Calculated properties

* 4H-carborundum, P–N complex (P(Si)–N(i)), 4H polytype, charge 0, Cs symmetry, local vibrational mode: the 2nd highest of 3: DFT-r2SCAN (remark: may lie within the host's longitudinal optical band) isotope shift of the harmonic wavenumber (¹⁵N in place of ¹⁴N at the defect's N) -9.0 cm-1, isotope shift of the harmonic wavenumber (¹³C in place of ¹²C at a C 1.42 Å from the defect's N) -15.8 cm-1
* initially bare HfO2(-111) (monoclinic phase), 3.1 O/nm² exchanged, 2 Cl in for every O out, removal of one surface atom as HfCl4(g), in-plane supercell area: 1.31 nm2: RPBE//r2SCAN+rVV10 (remark: not checked against measurements; an upper bound) removal energy (at the easiest site found, with any ligands taken from the surface) 1.78 eV
* organosilicate glass (SiCOH) with one methyl group to three Si (modelled as Si30C10O55H30), one He atom: transition-state theory on r2SCAN on r2SCAN+rVV10 geometries (remark: not checked against measurements; the glass is a bond-switching model; uncertain by an order of magnitude or more; a real film may be far more permeable; in some cells the top is approximate, as no saddle converged, or what the saddle joins is unconfirmed) log10 of the permeability in mol/(m s Pa) (dilute gas, 25 °C, median over 5 cells) -15.6, log10 of the permeability in mol/(m s Pa) (dilute gas, 200 °C, median over 5 cells) -14.5, log10 of the permeability in mol/(m s Pa) (dilute gas, 400 °C, median over 5 cells) -13.9
* gas-phase ion-pair formation e⁻ + BMeBr → BMe⁺ + Br⁻ + e⁻: r2SCAN-D4//ωB97X-D3(BJ) (remark: not checked against measurements) thermochemical threshold energy at 0 K 8.79 eV
* a-InGaZnO (In:Ga:Zn = 2:1:3), O atom (bonded to 1 Ga and 2 Zn; to 2 Ga and 1 Zn without the defect; 1.61 Å from the defect) at interstitial H (charge -1; as a hydroxyl; nearest metals Ga at 2.4 Å, Zn at 2.5 Å, Zn at 2.5 Å, In at 2.5 Å and Zn at 2.6 Å): DFT-r2SCAN (remark: not checked against measurements; a learned potential made the glass; it may ionize in a larger cell; metals trap two of the electrons, and in HSE06 such forms are almost never as stable as charge +1; includes a lasting rearrangement of the glass; without the cell's charged background, about 0.2 eV higher per unit of positive charge; with the core hole its sign may differ) initial-state O 1s binding-energy shift (relative to its element's mean in the defect-free film) -0.52 eV, initial-state O 1s binding-energy shift (relative to the same atom without the defect) -0.92 eV
* gaseous SiBr(NMe2)2, name: bromobis(dimethylamido)silicon: PBE0-D3(BJ)//ωB97X-D3(BJ) (remark: not checked against measurements) vertical ionization energy 7.14 eV, adiabatic ionization energy 5.87 eV, vertical electron affinity 0.70 eV, adiabatic electron affinity 1.63 eV, anion vertical detachment energy 2.60 eV
* aqueous [Fe(C3H2O4)(H2O)4]⁺/[Fe(C3H2O4)(H2O)4] redox couple, ligand, in any protonation state: malonate: ωB97M-V/C-PCM//B3LYP-D4 with no outer waters and a literature proton hydration energy (remark: the same calculation in ωB97M-V/SMD missed its lab check) standard reduction potential vs SHE 1.19 V
* dicobalt hexacarbonyl tert-butylacetylene adsorbed on bare TiN(100), molecular adsorbate, areal density 0.56 nm⁻²: r2SCAN+rVV10 (remark: partly dissociated, with a bond stretched by over 18%) net Bader charge on the adsorbate -1.67 e, work function change on adsorption 0.71 eV
* Pb-substituted Ruddlesden-Popper Sr2TiO4 (2 Pb on Sr sites per 4 f.u.), lowest arrangement found, stress-free, space group P-1, the ideal Ruddlesden-Popper cell's axes a ≤ b: r2SCAN+rVV10 (remark: this method missed its lab check) soft-mode frequency along a 143 cm-1, soft-mode frequency along b 151 cm-1, soft-mode frequency along c 206 cm-1, soft-mode share of the ionic permittivity along a 0.25, soft-mode share of the ionic permittivity along b 0.17, soft-mode share of the ionic permittivity along c 0.29
* reaction Ni(iPr-amd)2* → Ni(CH3CH(CH3)NC(CH3)NC(CH3)CH3)(iPr-amd)* + H* on Al/Ni-terminated NiAl(110), iPr-amd: N,N'-diisopropylacetamidinate: rev-vdW-DF2 (remark: this method puts whole depositions too far uphill) reaction energy (each species adsorbed separately) -0.64 eV
* 2-atom Mo cluster on the bare α-MoO3(010) surface, unreacted adsorbed state: DFT-PBEsol (remark: the same calculation in r2SCAN+rVV10 missed its lab check; an atom lies within the surface) energy of the heaped or upright form less the flat-lying form 0.62 eV
* zinc blende Ge0.5Si0.5, vanadium atom occupying a Ge lattice site, 300 K, relaxation time approx., ordered approximant, 1e20 defects/cc, each with charge -1 and 2 unpaired e⁻, excl. free-carrier scattering: PBEsol (partly with r2SCAN force constants) + T-matrix and Boltzmann transport (remark: the same calculation in r2SCAN missed its lab check on dopants that give free carriers; leaves out scattering by the defect's spin or reorientation; from a small supercell, whose images affect the defect strongly; the real, disordered material conducts heat much less well) phonon frequency (below which 50% of the heat is carried) 1.3 THz, phonon mean free path (below which 50% of the heat is carried) 640 nm
* an isolated pair of neutral Ne and Zr atoms, lowest electronic state found, head-on collision, by centre-of-mass energy: scalar-relativistic Hartree-Fock (remark: not checked against measurements) distance of closest approach (at 1000 eV) 0.4682 Å, distance of closest approach (at 3000 eV) 0.3054 Å
* near-interface oxygen vacancy in the a-HfO2/a-In2O3 stack with 2 La substituted for 2 Hf next to the vacancy, 1.0 Å deep in a-HfO2, measured from interface 1: TASK (remark: one site in one model; shallow levels aren't counted) stable charge with the Fermi level at the VBM of amorphous In2O3 2 e, stable charge with the Fermi level at the CBM of amorphous In2O3 0.00 e
* zinc blende gallium monophosphide, vacant P site (Va(P)), charge +2, spin 1/2, about C3v symmetry, nucleus: P with 4 Ga at 2.35 to 2.36 Å, 5.77 Å from the atom with the most spin, mean of 3 alike: PBEsol on HSE06 geometries (remark: this charge is never the stable one; the isotropic part lacks core polarization; in a test radical the isotropic part was over 25% off the all-electron value) isotropic ³¹P hyperfine coupling a 8.04 MHz, axial ³¹P hyperfine coupling b (A∥ = a + 2b) 3.18 MHz
* amorphous In_5Hf_1O_x: HISS (remark: a learned potential made the glass; not checked against measurements; larger cells give narrower gaps) calculated gap with tail states 3.42 eV
* gas-phase dissociative electron attachment e⁻ + SiMe2F2 → SiMeF2 + CH3⁻: r2SCAN-D4//ωB97X-D3(BJ) (remark: not checked against measurements) thermochemical threshold energy at 0 K 4.00 eV
* amorphous SiCN:H with a hydrogen content of 39 at.% (simulation cell Si36N22C28H54), reaction Si-C + H2 → Si-H + H-C of one molecule with one Si-C bond, lowest located in a site search for this bond type: PBE0-D3(BJ) on r2SCAN+rVV10 geometries (remark: the same calculation in r2SCAN+rVV10 missed its lab check on reaction energies; the glass is a bond-switching model) reaction energy (from the free gas and the empty glass, negative if favourable) -1.18 eV
* amorphous In-Ga-Zn oxide (In:Ga:Zn = 2:2:1), Ga atom (with a share of the trapped electrons; neighbours O at 1.83, 1.92 and 1.93 Å; nearest metal In at 2.58 Å; 2.47 Å from the defect) at interstitial H (charge -1; as a hydroxyl; nearest metals Zn at 2.4 Å, Ga at 2.5 Å, In at 2.5 Å, In at 3.0 Å and Ga at 3.2 Å): DFT-r2SCAN (remark: a learned potential made the glass; it may ionize in a larger cell; metals trap two of the electrons, and in HSE06 such forms are almost never as stable as charge +1) gain of s electrons in the atom's sphere (relative to the same atom without the defect) 0.10
* Cu(111) with 4.6×10¹⁴ cm⁻² F adsorbed on the terrace, etch step *CuF + *F → CuF2(g) (the Cu is an adatom, and takes F from the terrace), in-plane supercell area: 0.88 nm2: r2SCAN+rVV10 zero-point correction to the activation barrier (from the start of the path) -0.02 eV
* Hf + Pt system (two neutral atoms in free space), lowest state found, impact parameter b = 0, vs. Ecm: scalar-relativistic MP2 (remark: not checked against measurements) distance of closest approach (at 300 eV) 0.987 Å
* H atom transfer from adsorbed HN(CH3)2 to the Si-terminated TaSi2(10-12) surface, leaving N(CH3)2*: harmonic transition-state theory on rev-vdW-DF2 (remark: this method missed its lab check on barriers) log10 of the forward rate constant in s⁻¹ (200 °C) 4.7, log10 of the forward rate constant in s⁻¹ (300 °C) 6.1, log10 of the forward rate constant in s⁻¹ (400 °C) 7.1, log10 of the backward rate constant in s⁻¹ (300 °C, per site at unit coverages) 2.1, log10 of the reaction probability per collision from the gas (300 °C) -1.0
* solution-phase equilibrium C2H4NO2⁻ + [Mg(H2O)6]²⁺ ⇌ [Mg(C2H4NO2)(H2O)4]⁺ + 2 H2O (solvent: water), ligand, in any protonation state: glycinate: ωB97M-V/C-PCM//B3LYP-D4 with no outer waters (remark: the same calculation in ωB97M-V/SMD missed its lab check) log10 of the binding constant at 25 °C 12.9
* amorphous SiO2 with 4.1 OH per nm², reaction PH3 → PH2* + H* (with the H going to the surface's O, opening one of the surface's Si-O bonds), 1.45 nm² cell: r2SCAN+rVV10 (remark: not checked against measurements; one patch of a glass that a learned potential made; the slab has a lower form) reaction energy (from the separated reactants to the adsorbed products) 0.66 eV
* Co at the (21-31) twin boundary in hcp Ru, one solute atom per 0.93 nm²: DFT-r2SCAN (remark: not checked against measurements; the host has moments that may be an artifact) free-surface segregation energy from a substitutional site in bulk Ru (negative if bound) (solute left where the cleavage finds it) -0.58 eV
* interstitial O in amorphous In-Ga oxide (In:Ga = 1:5), at a site where it rests at charge 0 as a peroxide ion, with O bonded to Ga at 1.89 Å, In at 2.19 Å, and O bonded to Ga at 1.92 Å, Ga at 1.99 Å: HISS (remark: a learned potential made the glass; not checked against measurements, and a related check on crystals missed; a single hole may be bound too weakly; one site in one model; a lower form of another sort isn't counted) transition level below conduction band (0/-1) 1.25 eV, transition level below conduction band (-1/-2) 2.25 eV, transition level above valence band (0/-1) 2.92 eV, transition level above valence band (-1/-2) 1.93 eV
* the gas-phase dissociative electron attachment e⁻ + OsF4 → OsF3⁻ + F: PBE0-D3(BJ)//ωB97X-D3(BJ) (remark: not checked against measurements; a ground state's spin is unsure) thermochemical threshold energy at 0 K 1.78 eV
* Y-doped wurtzite Al0.67Sc0.33N with Y on 16.7% of cation sites, (0001) film, 0% epitaxial strain, one Al24Sc16Y8N48 SQS supercell, single-domain state: DFT-r2SCAN (remark: the same calculation in r2SCAN+rVV10 missed its lab check) piezoelectric constant d33,f of a clamped film (along its normal) 16.56 pm/V
* low-density amorphous InGaZnO4 (5.53 g/cm³), O atom (bonded to 3 In and 1 Zn at 2.08 to 2.18 Å), pristine, quenched model 5: DFT-r2SCAN (remark: such values missed their lab check; a learned potential made the glass) quadrupole coupling C_Q of ¹⁷O 1.41 MHz, field-gradient asymmetry η 0.66
* β-gallium sesquioxide (C2/m), vanadium atom occupying a Ga lattice site, 4i Wyckoff site, 6 O neighbours, mean distance 2.00 Å, chemical potentials set to the elemental phases: rev-vdW-DF2 with HSE06 band edges (remark: not checked against measurements) formation energy with Fermi level in mid gap -1.73 eV, most stable charge with Fermi level in mid gap 1 e
* the reaction MoOCl4(g) + 4/3 NH3(g) → Mo(s) + 2/3 N2(g) + 1/2 O2(g) + 4 HCl(g): optB88-vdW//rev-vdW-DF2 (remark: this method missed its lab check, putting depositions too far uphill) electronic reaction energy 4.57 eV, reaction free energy with each gas at 1 bar (200 °C) 2.35 eV, reaction free energy with each gas at 1 bar (300 °C) 1.98 eV, reaction free energy with each gas at 1 bar (400 °C) 1.60 eV
* amorphous Al2O3 with 7.2 OH per nm², reaction [C6H5N]H* + AlMe3 → [C6H5N]AlMe2* + CH4 (AlMe3 = trimethylaluminium) at a full inhibitor layer of aniline (bound by aniline + OH* → C6H6N* + H2O; 4.5 per nm²), 1.11 nm² cell: r2SCAN+rVV10 (remark: not checked against measurements; one patch of a glass that a learned potential made; the slab has a lower form) transition-state energy (relative to the separated reactants) 1.52 eV, activation barrier (from the adsorbed state) 2.02 eV, reaction energy (from the separated reactants to the adsorbed products) 0.42 eV, reaction energy (from the separated reactants to the separated products) 0.01 eV